Simulation summary

r²SCAN+D3(BJ) predicts that orthorhombic SiP2 [Pbam] (+3% shear strain between [010] and [001]) has a me* of 0.32 m_0.
WC predicts that Ga2Sc2YN5 [R-3m, no. 166] has a me* of 0.40 m_0.
r²SCAN+rVV10 gives Sn2Ge2SSe3 [Pm] (-1.5% biaxial strain in the (001) plane) a me* of 0.22 m_0.
PBE+D3(BJ) predicts that MoSSe [Cm] (+1.5% biaxial strain in the (100) plane) has a me* of 0.68 m_0.